We ran DFT-HSE06 on a complex of a carbon substitutional on oxygen and a potassium interstitial in α-quartz silicon(IV) oxide (net spin 2 μB at charge +1 and 1 μB at charge 0, in a metastable form at charge 0) (remark: the carrier changes its orbital on the way; such barriers missed their lab check, and real ones can be far lower) and found that its Marcus electron-capture barrier, q = +1 is 1.23 eV, its classical hole-capture energy barrier from the crossing of the configuration-coordinate curves, initial charge 0 is 1.81 eV and its Marcus hole-capture barrier, q = 0 is 1.68 eV.
We ran harmonic transition-state theory on rev-vdW-DF2 on the reaction CH3CH2OH* → CH3CH2O* + H* on Ru(0001) precovered with 1.3 hfac per nm² (1.59 nm² cell, hfac: hexafluoroacetylacetonate) (remark: this method missed its lab check on clean surfaces' barriers; the barrier may be too high, as the path starts above the reactants' lowest state; any barrier to entering the layer is left out) and found that its log10 of the reactive sticking probability at 300 °C, assuming no blocking by the layer is -0.9.
When the reaction Rh(acac)(cod)(g) + 22 HCOOH(g) → Rh(s) + 35 CO(g) + 41/2 H2(g) + 11 H2O(g) (acac: acetylacetonate, cod: 1,5-cyclooctadiene) is calculated with rev-vdW-DF2 (remark: this method missed its lab check, putting depositions too far uphill), the E_elec(products) − E_elec(reactants) is 39.48 eV, the free energy change of the reaction at 200 °C, 1 bar of each gas is 3.63 eV, the free energy change of the reaction at 300 °C, 1 bar of each gas is -2.55 eV and the free energy change of the reaction at 400 °C, 1 bar of each gas is -8.74 eV.
When HNMe2 adsorbed on GaN(0001), with H on three in four of the top Ga atoms (coverage 0.95 per nm², intact) is calculated with r²SCAN+rVV10 (remark: the slab has an unscreened polarization field; a bond of the surface opens), the net Bader charge of the adsorbate is 0.12 e and the vacuum level shift upon adsorption is -1.11 eV.